First-principles data

Within optB88-vdW, AgGeSeS₂ (C2/m) ((001)-plane biaxial strain: +3%) is found to have a calculated energy gap of 0.00 eV.

Within r2SCAN+D3(BJ)+SOC, ZrVS₄ (Cm) is found to have a calculated energy gap of 0.00 eV.